compound  system  method  remark  base-10 logarithm of the per-site net rate in s⁻¹ at 150 °C, assuming no competing reactions  base-10 logarithm of the per-site net rate in s⁻¹ at 250 °C, assuming no competing reactions  base-10 logarithm of the per-site net rate in s⁻¹ at 350 °C, assuming no competing reactions
methylated amorphous SiO2 as a model for SiOCH, with 2.8 Si–CH3 nm⁻² and 1.4 OH nm⁻²  reaction [CH2O3S]H* + RuO4 → [CH2O3S]ORuO2(OH)* at a full inhibitor layer of methanesulfonic acid (bound by MeSO3H + OH* → CH3SO3* + H2O; 0.7 per nm²), 1.45 nm² cell, gas at 10 Pa  transition-state theory on r2SCAN+rVV10  not checked against measurements; an unconfirmed saddle; one patch of a glass that a learned potential made; the slab may have a lower form; with estimated vibrations  -12.7  -10.2  -8.5